Simulation summary

| formula | space group | case | functional | result |
|---|---|---|---|---|
| SrB2S4 | No. 14 | - | r2SCAN | G-modulus 28 GPa; Young's modulus E 71 GPa |
| natisite-type Na2TiGeO5 | - | temperature: 300 | Boltzmann equation in the hybrid HSE06 | mean frequency-normalised phonon linewidth at 300 K from HSE06 Boltzmann transport 12.24 % |
| Li2CoSiO4 | No. 33 | - | r2SCAN+U | compression modulus 97 GPa |
| Sr3Y4O9 | No. 155 | - | MPB, on r2SCAN with the gap of HSE06 | min. wavelength for anomalous dispersion (negative β_2) in a waveguide 651 nm |
| Dy4Ni2Hg5 | No. 10 | - | r2SCAN+rVV10 | volume per atom 22 Å³ per atom |
| ZrPt | No. 63 | - | optB86b-vdW | magnetic moment per atom 0.0 μ_B/atom |
| ZnAl5O8 | F-43m | wavelength: 633, thickness: 10 | PBEsol | smallest principal value of ħω_p 3.01 eV; ratio of the second-largest to the largest principal plasma energy 1; optical transmission window width above the lowest-energy plasmon 4.92 eV; spectral reflectance at 633 nm 2 %; plasmonic quality factor −ε_1/ε_2 at 633 nm 0.00; lightness in CIE L*a*b* colour space 15 |
| (170) Nb6Si5 surface | No. 72 | - | r2SCAN | specific surface energy 2.3 J m-2 |